{"compound": "magnesium oxide (MgO)", "system": "Ti dopant on a Mg site complexed with a Mg vacancy defect (Ti_{Mg}–Vac_{Mg}), charge +1, spin 1/2, about Cs symmetry, nucleus: O with 6 Mg at 2.08 to 2.14 Å, 2.93 Å from the atom with the most spin", "method": "r2SCAN on HSE06 geometries", "remark": "HSE06, which gave the structure, may spread the hole too far; in a test radical the isotropic part was over 25% off the all-electron value", "a_iso(¹⁷O) [MHz]": -5.10, "¹⁷O dipolar hyperfine coupling T (A∥ = a_iso + 2T) [MHz]": -7.50}
{"compound": "α-quartz SiO2", "space_group": "P3221", "system": "C on O's site next to interstitial Na, in its lowest form at each charge", "method": "HSEsol", "remark": "not checked against measurements", "acceptor level (0/1-) above E_v [eV]": 4.29, "dε(0/-1)/dP, referenced to the VBM [meV/GPa]": 10, "pressure dependence of the (0/-1) level depth below E_C, d(E_C − E_T)/dP [meV/GPa]": 94}
{"compound": "dissociation of adsorbed Ir(hfac)(CO)2 into adsorbed Ir(CF3C(O)CC(CF3)O)(CO)2 and adsorbed H on Ir(211) carrying 7.7 preadsorbed O atoms per nm²", "system": "1.82 nm² cell, hfac: hexafluoroacetylacetonate", "method": "rev-vdW-DF2", "remark": "this method missed its lab check on clean surfaces' barriers; the barrier may be far too high, as the path may not begin at the reactant's lowest pose; it binds differently on the clean surface", "transition-state energy relative to that on the clean surface, both referenced to the gas phase [eV]": 3.97}
{"compound": "amorphous indium zinc oxide with an atomic In:Zn ratio of 1:3", "system": "Zn atom (bonded to 3 O and 1 H; to 5 O without the defect; 1.74 Å from the defect) at an O vacancy with one H 3.5 Å away (charge -1; as H on metal; the missing O was bonded to 1 In and 3 Zn; the metals nearest to the vacant site are Zn at 1.5 Å, Zn at 2.0 Å, Zn at 2.1 Å, In at 2.1 Å and In at 3.5 Å)", "method": "DFT (r2SCAN)", "remark": "such values missed their lab check; a learned potential made the glass; it may ionize in a larger cell; metals trap two of the electrons, and in HSE06 such forms are almost never as stable as charge +1", "electric quadrupole interaction constant C_Q(⁶⁷Zn) [MHz]": -15.5, "asymmetry parameter of the nuclear quadrupole interaction": 0.88}
{"compound": "monoclinic ZrO2", "space_group": "P21/c", "system": "Sc on Zr's site next to interstitial H, charge +1, spin 1/2, about C1 symmetry, nucleus: O with 2 Zr at 2.18 to 2.21 Å and 1 Sc at 2.27 Å, with the most spin", "method": "r2SCAN on HSE06 geometries", "remark": "a lower, rearranged state exists; in a test radical the isotropic part was over 25% off the all-electron value", "a_iso(¹⁷O) [MHz]": -82.1, "¹⁷O dipolar hyperfine coupling T (A∥ = a_iso + 2T) [MHz]": -105}
{"compound": "entrance-channel complex of the gas-phase RuF5 + CH3CH2OH → Ru(CH3CH2O)F4 + HF protolysis", "system": "total spin 3/2", "method": "PW6B95-D3(BJ)//ωB97X-D3(BJ)", "remark": "not checked against measurements", "enthalpy minus the summed enthalpies of the isolated reactants, all at 298 K [kJ mol⁻¹]": -162.2}
{"compound": "CaMgSi2O6 (amorphous)", "system": "reaction Ca-O + HF → Ca-F + H-O of one molecule with one Ca-O bond, at one 2.45 Å bond picked for a low product, with the attacked Ca bonded to 5 O, and the leaving O to 1 Si, 1 Mg and 1 Ca at angles of 98° and 137° to the bond", "method": "rev-vdW-DF2 on r2SCAN+rVV10 geometries", "remark": "the same calculation in r2SCAN+rVV10 missed its lab check on reaction energies; a learned potential made the glass; other bonds change too; the search is unsure in glasses with a metal; the molecule falls apart with no barrier", "ΔE_rxn (vs. free molecule + empty glass, negative = favourable) [eV]": -1.57}
{"compound": "an As dangling bond (backed by one Al, one Ga and one In) with added NH2 near the interface of Al2O3 on As-terminated In0.5Ga0.5As(001)", "system": "0.8 Å into the In0.5Ga0.5As from interface 2, the lower As-terminated (001) face of In0.5Ga0.5As against Al2O3", "method": "hybrid DFT (HSE06)", "remark": "one site in one model; the carrier is trapped on other atoms nearby; the site was built around H, so may be tight; a lower structure may be missing; the passivant also bonds to other atoms; not checked against measurements", "NH2 binding energy (positive = bound) vs. the free radical, charge state 0 before and after [eV]": 2.89}